DFT results

At the r2SCAN+rVV10 level, Na2USb2S6 (space group C2/m) shows a calculated least direct gap of 0.76 eV and a calculated band gap with spin-orbit coupling of 0.65 eV.
According to DFT (r2SCAN), GaIr₂Ni (space group Fm3̄m, No. 225) has a unscreened plasma energy of free electrons of 5.21 eV, a lowest plasmon of 20.62 eV, a sunlight absorbed by an opaque piece of 42 %, a daylight through a 10 nm film of 16 % and a mean interband ε2 from 800 to 2500 nm of 18.
According to DFT (r2SCAN), CaNi₂Si₃ (space group C2/m, No. 12) has an interband ε2 (3 eV) of 12 and an interband ε2 (5 eV) of 9.2.
At the r2SCAN+U+rVV10 level, NiMn2O6 (space group C2/m) shows a Curie Weiss temperature of 41 K.
According to DFT (r2SCAN), Y₂Zr (space group C2/m, No. 12) has a mean Bader charge (Y) of 0.76 e and a mean Bader charge (Zr) of -1.53 e.
At the r2SCAN shifted to the HSE06 gap level, Ho₃Li₄S₈Y (space group R3̄m, No. 166) shows a refractive index at 589 nm (across c) of 2.48 and a refractive index at 589 nm (along c) of 2.36.
At the DFT (r2SCAN) level, AuGaInLa (space group F4̄3m, No. 216) shows a volume of 23.2 Å³/atom.
According to DFT (r2SCAN), Sr2Ag2Al (space group Fdd2) has an electrons per atom (filled shells, Ag 4d) of 9.9, a band centre from the Fermi level (filled shells, Ag 4d) of -5.21 eV, an electrons per atom (filled shells, Al 3p) of 3.2 and a band centre from the Fermi level (filled shells, Al 3p) of -1.81 eV.
At the DFT (r2SCAN) level, AgPPt₅ (space group P4/mmm, No. 123) shows a nearest neighbours (Pt–P) of 2.43 Å and a nearest neighbours (Pt–Ag) of 2.77 Å.
At the DFT (r2SCAN) level, Al₂HfPt (space group Cmcm, No. 63) shows a states at Fermi level with spin-orbit coupling of 0.31 per eV per atom and a cohesive energy with spin-orbit coupling of 5.50 eV/atom.
At the DFT (r2SCAN) level, CaCu₂LaSi₂ (space group P3̄m1, No. 164) shows a bulk modulus of 75 GPa.
According to DFT (r2SCAN), Co₄Ir₅ (space group Immm, No. 71) has a net moment of 0.00 μB/atom.
At the DFT (r2SCAN) level, CrV₃W (space group C2/m, No. 12) shows a colour CIELAB (L*) of 80, a colour CIELAB (a*) of 0.00, a colour CIELAB (b*) of 2 and a colour CIELAB (C*) of 2.
At the r2SCAN+rVV10 level, GeTe (germanium(II) telluride) (space group Pmmn, No. 59) shows a mean electron mass of 0.08 m_e.
According to DFT (r2SCAN), Nd4N2S3 (space group C2/m) has a volume of 23.9 Å³/atom.
At the DFT (r2SCAN) level, Pt₅Te₄ (space group P2₁/c, No. 14) shows an elastic constant (C44) of 47.7 GPa, an elastic constant (C55) of 32.2 GPa, an elastic constant (C66) of 73.8 GPa, an elastic constant (C15) of 2.1 GPa, an elastic constant (C25) of 3.2 GPa and an elastic constant (C35) of -1.1 GPa.
At the r2SCAN+U level, Cu₃Mn₃O₁₆Te₂ (space group Cm, No. 8) shows a calculated band gap of 0.00 eV.
At the DFT (r2SCAN) level, Y₂(CO₃)₃ (diyttrium tricarbonate) (space group I2₁3, No. 199) shows a mean electron mass of 5.60 m_e.
At the DFT (r2SCAN) level, Ba5Ca (space group C2/m) (remark: metallic, and in good metals electrons carry most of the heat) shows a bulk over shear modulus of 1.72, a longitudinal sound speed of 2.27 km/s, a transverse sound speed of 1.30 km/s, a mean sound speed of 1.45 km/s, a Debye temperature of 108 K and a minimum lattice thermal conductivity of 0.17 W/(m K).
According to DFT (r2SCAN), AsSY (space group P4/nmm, No. 129) has an interband ε2 (3 eV) of 6.2 and an interband ε2 (5 eV) of 8.3.
According to DFT (r2SCAN), CaFeAl3 (space group Pm-3m) has a magnetisation of 0.12 T and a spin polarisation at Fermi level of 75 %.
At the r2SCAN+U level, CeCuF₈Rb₂ (space group P1̄, No. 2) shows a net moment of 0.08 μB/atom.
At the DFT (r2SCAN) level, Mg3WRh4 (space group I4/mmm) shows an interband ε2 (0.5 eV) of 55, an interband ε2 (0.75 eV) of 45, an interband ε2 (1 eV) of 38, an interband ε2 (1.25 eV) of 34, an interband ε2 (1.5 eV) of 30 and an interband ε2 (2 eV) of 23.
According to r2SCAN+rVV10 shifted to the HSE06 gap, C₄H₁₇N₈O₄PS₂ (space group P1̄, No. 2) has an onset of direct absorption at 1 per μm of 4.38 eV, a calculated onset above band gap of 0.19 eV, an onset of direct absorption at 10 per μm of 4.81 eV, a direct absorption at 589 nm of 0.00 per μm and an efficiency of an ideal solar cell 0.5 μm thick by direct absorption of 0.0 %.